DFT results

Formula  Space group  Theory  Result
monoclinic Li₄P₂O₈·4H₂O  #14  r2SCAN meta-GGA  elastic constant (C11) 64.8 GPa; elastic constant (C12) 30.4 GPa; elastic constant (C13) 30.8 GPa; elastic constant (C22) 67.2 GPa; elastic constant (C23) 23.0 GPa; elastic constant (C33) 74.5 GPa
triclinic C₁₂H₃₀N₂O₁₄  #2  r2SCAN+rVV10  elastic constant (C44) 5.2 GPa; elastic constant (C55) 5.2 GPa; elastic constant (C66) 6.8 GPa; elastic constant (C14) -1.7 GPa; elastic constant (C15) -0.9 GPa; elastic constant (C16) 0.6 GPa
tetragonal Ag₃SnTe₄ (silver tin telluride)  #121  r2SCAN+rVV10  elastic constant (C11) 52.7 GPa; elastic constant (C12) 42.6 GPa; elastic constant (C13) 43.8 GPa; elastic constant (C33) 54.7 GPa; elastic constant (C44) 13.8 GPa; elastic constant (C66) 12.5 GPa
tetragonal La₂InSn₂ intermetallic  #127  r2SCAN meta-GGA  elastic constant (C11) 66.2 GPa; elastic constant (C12) 40.8 GPa; elastic constant (C13) 43.8 GPa; elastic constant (C33) 99.8 GPa; elastic constant (C44) 43.0 GPa; elastic constant (C66) 24.6 GPa